{"formula": "hexagonal HfNi6Ta", "sg": "P-6m2", "xc": "DFT-HSE06", "lowest zone-center optical phonon frequency (negative if imaginary) [cm-1]": 90.99}
{"formula": "monoclinic ordered Sn0.25Si0.75", "sg": "Cm", "xc": "DFT-r2SCAN", "mean bond length at the Sn site for 4-fold coordination [Å]": 2.578}
{"formula": "triclinic Br5Cs3RbTl", "sg": "P1", "xc": "HSE12s", "remark": "doubtful", "orientationally averaged effective hole mass (harmonic average) [m₀]": 1.724}
{"formula": "orthorhombic Cd3S4TeZn2", "sg": "Imm2", "xc": "DFT-r2SCAN", "calculated band gap [eV]": 0.86}